Calculated properties

formula & space group & theory & result \\
\hline
C18H32CuN2O8P2 & P-1 & r²SCAN+rVV10 & distance to the next valence band of its spin 0.72 eV; distance to the valence top of the other spin 0.16 eV \\
C2 Mn1 Na2 O6 & #148 & r²SCAN+U & distance to the next valence band of its spin 0.07 eV \\
Cl6 K1 Np1 Sn1 & #163 & r²SCAN+rVV10 & distance to the next valence band of its spin 0.00 eV; distance to the valence top of the other spin 1.57 eV \\
Ag3 F2 O1 & #12 & r2SCAN & distance to the next valence band of its spin 0.03 eV \\
Cs2WCl2F4 & C2/m & r²SCAN+U+rVV10 & distance to the next valence band of its spin 0.00 eV \\
Gd1 Rb2 Tb1 Te4 & #164 & r²SCAN+rVV10 & distance to the next valence band of its spin 0.00 eV \\
Mo1 Na2 O6 W1 & #14 & r²SCAN+U & distance to the next valence band of its spin 0.00 eV \\
Fr1 P2 S7 V1 & #5 & r²SCAN+rVV10 & distance to the next valence band of its spin 0.23 eV \\
Cr1 P2 Rb1 S2 Se5 & #5 & r²SCAN+rVV10 & distance to the next valence band of its spin 0.01 eV \\
CsRbRu2S4 & Cm & r²SCAN+rVV10 & distance to the next valence band of its spin 0.00 eV \\
F12 Mn3 Rb4 Sr1 & #229 & r²SCAN+U & distance to the next valence band of its spin 0.00 eV \\
C6H10Br4FeN2 & P21/m & r²SCAN+rVV10 & distance to the next valence band of its spin 0.00 eV \\
Cu1 Eu1 F6 & #148 & r2SCAN & distance to the next valence band of its spin 0.01 eV \\
As2 Cu1 Fe2 H2 O10 & #2 & r²SCAN+U & distance to the next valence band of its spin 0.08 eV \\
Br6 Ca1 In1 Pu1 & #163 & r²SCAN+rVV10 & distance to the next valence band of its spin 0.00 eV; distance to the valence top of the other spin 0.29 eV \\
Ca1 Ir1 O6 Zn2 & #15 & r2SCAN & distance to the next valence band of its spin 0.36 eV \\